Calculated properties

VNbO4(100) surface (Imm2, no. 44), 6.0 Å thick film by PBEsol => E_vac − EF 4.29 eV
nickel germanide(010) surface (Pmmn, no. 59), 5.0 Å thick film by r²SCAN => DOS near EF (about ±0.2 eV) 0.406 states/eV per atom
copper indium oxide (P3m1, no. 156) by PBEsol => lattice constant a 3.424 Å, c lattice constant 5.350 Å, mass density 6.432 g/cc, average distance from each atom to its closest neighbor 2.057 Å, minimum interatomic distance 1.998 Å
VWCN (R3m, no. 160) by MACE-MPA-0 (machine-learned potential) => heat of formation -0.43 eV/atom